Simulation summary

When the (10-10) surface plane of trigonal Bi2AgPt in P-3m1 (3.8 Å thick film) is calculated with HSE12 (remark: doubtful: it includes the strain energy of another functional's geometry), the surface energy σ is 0.4 J/m².
When a Ti_Si center in fluorite-type CoSi2 in Fm-3m (on 1 of 16 sublattice sites) is calculated with rev-vdW-DF2, the density of electronic states g(E) within roughly 0.4 eV on either side of the Fermi level is 0.409 states/eV per atom.
When monoclinic Cu3AsS3Se in Cm is calculated with MS-PBEl, the density of electronic states g(E) within roughly 0.4 eV on either side of the Fermi level is 0.227 states/eV per atom.
When the (0001) surface plane of hexagonal Co in P6/mmm (4.0 Å thick film) is calculated with HSE06 (remark: doubtful: the run may have ended in a false, metastable or unconverged electronic or spin state), the net magnetic moment μ is 1.9 Bohr magnetons per atom.
We ran HSE06 on a neutral Se vacancy (site 2 of 6) in Pb6SnSSe6 in Cm (42-atom cell, from the pure elements) (remark: doubtful: it includes the strain energy of another functional's geometry) and found that its defect formation enthalpy ΔHf is 2.4 eV.
We ran PBEsol on monoclinic Zn2Sc6CS in C2/m and found that its formation energy is -0.7 eV atom⁻¹.
We ran LDA on tetragonal InZnHf2 in P4/mmm and found that its lowest ω_opt(Γ) (< 0 if imaginary) is 82.02 1/cm.
When Ag3PTe4 in Pmn21 is calculated with r2SCAN, the ρ is 5.915 g/cc, the average nearest-neighbor distance is 2.594 angstrom, the unit-cell parameter a is 8.747 angstrom, the cell parameter along the b axis is 7.616 angstrom, the c-axis length is 7.290 angstrom and the average Te nearest-neighbor distance is 2.500 angstrom.
When the (100) surface plane of tetragonal Ni2SrSi2N in I4/mmm (9.5 Å thick film) is calculated with r2SCAN, the average nearest-neighbor distance is 2.045 angstrom, the slab thickness between the outermost nuclei is 7.842 angstrom and the shortest interatomic contact is 1.693 angstrom.
When a two-dimensional (2D) nanosheet of orthorhombic MnTeMoO6 in P21212 (1 monolayer) is calculated with r2SCAN+rVV10 (remark: not the ground state), the cleaving energy is 0.5 J/m².
We ran HISS on a Co_Rh center in monoclinic In9Rh2 in P21/c (on 1 of 8 sublattice sites) and found that its density of electronic states g(E) within roughly 0.4 eV on either side of the Fermi level is 0.250 states/eV per atom.
When the (100) surface plane of orthorhombic IrFe5 in Cmmm (8.1 Å thick film) is calculated with r2SCAN, the work function Φ is 4.9 eV.
We ran r2SCAN on TiAu2Al in Fm-3m and found that its density of electronic states g(E) within roughly 0.2 eV on either side of the Fermi level is 0.467 states/eV per atom and its average vF is 4.621 10⁵ m/s.
When a neutral Ca-on-Sn antisite in Ca3Ni4Sn4 in I-43m (33-atom cell, from the pure elements) is calculated with r2SCAN, the defect formation enthalpy ΔHf is 1.5 eV.
We ran HISS on the (001) surface plane of orthorhombic FeMnGe in Pnma (11.2 Å thick film) and found that its work function Φ is 4.1 eV.
We ran r2SCAN on monoclinic ZnCd5S3Te3 in Cm and found that its unit-cell parameter a is 16.16 angstrom, its cell parameter along the b axis is 4.352 angstrom and its c-axis length is 10.19 angstrom.
When a Vac_Y[0] center in tetragonal ZrSc2YSb2 in I4mm (30 atoms/cell) is calculated with r2SCAN, the average nearest-neighbor outward relaxation at the defect site is -0.067 angstrom and the largest displacement of a host atom is 0.115 angstrom.
When a Br_O center in alpha-TeO2 in P41212 (on 1 of 16 sublattice sites) is calculated with optPBE-vdW (remark: doubtful: it includes the strain energy of another functional's geometry), the ΔE_sub is 3.0 eV.
We ran HSEsol on tetragonal InK3Br4 in I4/mmm and found that its volume per atom is 35 Å^3/atom.
We ran r2SCAN on In substituting for Mg in MgCu2Zn4 in I4/mmm (1 in 4) and found that its density of electronic states g(E) within roughly 0.4 eV on either side of the Fermi level is 0.289 states/eV per atom.
We ran r2SCAN+D3(BJ) on a Br_Se center (site 5 of 7) in trigonal Pt4TaSe7Te3 in P3m1 (on 1 of 21 sublattice sites) and found that its unit-cell parameter a is 3.775 angstrom, its c-axis length is 27.88 angstrom, its mean dopant-site bond length (CN = 3) is 2.659 angstrom and its relative variation of the volume per atom is 0.344 %.
We ran PBEsol on chalcopyrite CdSiP2 and found that its conduction-band effective mass is 0.34 mₑ.
We ran HSE12 on a film with its surfaces parallel to the (010) planes of BiPd4Pt (thickness ≈ 8 Å, indices referred to the ordered cell, Au substituted for the outermost Pd) and found that its calculated energy gap is 0.0 eV.
We ran SevenNet-0 (machine-learned potential) on tetragonal MnSi2 in I4/mmm and found that its modulus of rigidity (Hill average) is 83.36 GPa, its polycrystalline Young's modulus (Hill) is 224.9 GPa, its second-order elastic constant C11 is 272.1 GPa, its second-order elastic constant C12 is 206.4 GPa, its second-order elastic constant C13 is 189.5 GPa and its second-order elastic constant C33 is 636.4 GPa.